Within r²SCAN, the 28 In atoms in amorphous In-Ga-Zn oxide (In:Ga:Zn = 2:2:1) (defect-free, quenched sample 5) (remark: not checked against measurements; a learned potential made the glass) is found to have a one-sigma scatter of initial-state 1s BE shifts among In atoms of 0.31 eV, a most negative deviation of the initial-state indium 1s binding energy from its mean of -0.55 eV and a largest positive deviation of the initial-state In 1s core-electron binding energy (CEBE) from its mean over the atoms of 0.49 eV.